First-principles data

Ge$_{3}$Sn in R3m was studied in PET-OMAD-S (machine-learned potential) (remark: without LO-TO splitting), where its highest optical phonon frequency at Γ equals 260 cm-1.
Within DFT (LDA), LiAlS$_{2}$ (lithium aluminum disulfide) in P$\bar{4}$m2 is found to have a theoretical smallest direct gap of 3.098 eV.
Within rSCAN, IrRbSe$_{2}$ in P$\bar{3}$m1 is found to have a ΔH$_{f}$ of -0.72 eV per atom.
Within DFT-r2SCAN, In2S2Se in Imm2 is found to have a ΔH$_{f}$ of -0.70 eV per atom.
Ti$_{3}$HfS$_{3}$Se$_{5}$ in Pm was studied in r2SCAN+D3(BJ), where its average nearest-neighbor distance at the 6-coordinate Ti site equals 2.516 Å.
MgCN$_{2}$ (magnesium cyanamide) in R$\bar{3}$m was studied in AM05, where its theoretical smallest direct gap equals 4.683 eV.
Within TM, PdPtHfMg in F$\bar{4}$3m (remark: doubtful: it includes the strain energy of another functional's geometry) is found to have a ΔH$_{f}$ of -0.80 eV per atom.
LaBiO4 in I41/a (on the lattice of LaSbO4) was studied in DFT-PBEsol (remark: without LO-TO splitting), where its highest optical phonon frequency at Γ equals 626 cm-1.